Ta3WMn2 (space group P4/mmm) | r2SCAN+rVV10 | formation energy: -0.10 eV/atom
PdPt2AgO6 (space group Cmmm) | PBEsol+DMFT | max. long-lived d moment (PM state): 0.029 Bohr magnetons | largest unscreened (instantaneous) d-shell local moment: 0.844 Bohr magnetons | quasiparticle mass renormalisation: 1.000
MoTlOI4 (space group C2), atomically thin sheet, layer number N = 1 | rVV10 (remark: not the ground state) | electron affinity: 5.36 eV
Nb3Mo3Al2C4 (space group P3m1) | r2SCAN-L | DOS within ~0.4 eV of E_F: 0.557 states/eV per atom